{"formula": "Pt2GeSi", "sg": "Pmma", "case": "(100) surface, 4.9 Å film", "xc": "r²SCAN", "surface energy per unit area [J m-2]": 0.7}
{"formula": "β-Ag2Se", "case": "(100) slab, 6.7 Å slab", "xc": "PBEsol", "surface energy per unit area [J m-2]": 0.4}
{"formula": "ZrGa2-type TiAl2", "case": "(010) slab, 6.0 Å slab", "xc": "SevenNet-l3i5 (machine-learned potential)", "surface energy per unit area [J m-2]": 1.5}
{"formula": "Al8 K1 La1", "sg": "C2/m", "case": "(010) slab, 4.4 Å slab", "xc": "PET-OMat-S (machine-learned potential)", "surface energy per unit area [J m-2]": 0.8}
{"formula": "ordered Hg0.5Mg0.5Te", "sg": "R3m", "case": "(11-20) slab, 4.6 Å slab", "xc": "SevenNet-0+D3(BJ) (machine-learned potential)", "surface energy per unit area [J m-2]": 0.3}
{"formula": "ordered Ta0.25Nb0.75Ru", "sg": "Cmmm", "case": "(010) slab, 11.9 Å slab", "xc": "PBEsol", "surface energy per unit area [J m-2]": 3.2}
{"formula": "Ga1 Nb1 O4", "sg": "Cmmm", "case": "(010) slab, 6.7 Å slab", "xc": "PBE", "remark": "doubtful: it includes the strain energy of another functional's geometry", "surface energy per unit area [J m-2]": 0.1}
{"formula": "Ta2O5", "sg": "Cmmm", "case": "(010) surface, 19.7 Å film", "xc": "vdW-DF2", "surface energy per unit area [J m-2]": 0.7}
{"formula": "B1 Fe2", "sg": "I4/mcm", "case": "(101) slab, 6.3 Å slab", "xc": "LDA", "surface energy per unit area [J m-2]": 3.5}
{"formula": "H1 Li4 N1", "sg": "I41/a", "case": "(110) slab, 5.1 Å slab", "xc": "RPBE", "surface energy per unit area [J m-2]": 0.8}
{"formula": "CuPt-ordered In2PAs", "sg": "R3m", "case": "(11-20) surface, 4.2 Å film", "xc": "rSCAN", "remark": "doubtful: it includes the strain energy of another functional's geometry", "surface energy per unit area [J m-2]": 0.5}
{"formula": "ordered GaP0.5As0.5", "sg": "P3m1", "case": "(11-20) slab, 3.9 Å slab", "xc": "PBEsol", "surface energy per unit area [J m-2]": 0.6}
{"formula": "VWN2", "sg": "Imm2", "case": "(100) surface, 8.4 Å film", "xc": "PET-OMat-S (machine-learned potential)", "surface energy per unit area [J m-2]": 2.6}
{"formula": "BeOs2Si", "sg": "Fm-3m", "case": "(110) surface, 6.1 Å film", "xc": "PBEsol", "surface energy per unit area [J m-2]": 2.7}
{"formula": "Al3 As2 P1", "sg": "I-4m2", "case": "(100) slab, 3.9 Å slab", "xc": "PBEsol", "remark": "doubtful: it includes the strain energy of another functional's geometry", "surface energy per unit area [J m-2]": 0.7}
{"formula": "wurtzite CdS", "case": "(10-10) slab, 10.7 Å slab", "xc": "MACE-MPA-0 (machine-learned potential)", "surface energy per unit area [J m-2]": 0.3}